{"compound": "bcc nickel", "system": "under 4.5 GPa pressure", "experimental value": "Ni (bcc, Im-3m): saturation moment per atom = 0.52 μB (film under 3.5 nm thick on GaAs(001))", "method": "r2SCAN", "magnetic moment [μB per atom]": 0.64}
{"compound": "YSc4GaN6", "space_group": "Cmmm", "system": "+0.8% biaxial strain in the (010) plane", "method": "PET-MAD-S 1.6 (machine-learned potential)", "energy relative to the unstrained cell [meV/atom]": 1.680, "mean in-plane stress, positive in tension [GPa]": 2.852}
{"compound": "ordered Mg0.2Zn0.8Se", "space_group": "R3m", "system": "in the CdZn4Se5 lattice", "method": "PBEsol", "electron effective mass [electron masses]": 0.10}
{"compound": "ordered Ba0.5Sr0.5O", "space_group": "R-3m", "method": "PBEsol", "lowest optical phonon at the zone centre (negative if imaginary) [cm⁻¹]": 82.75}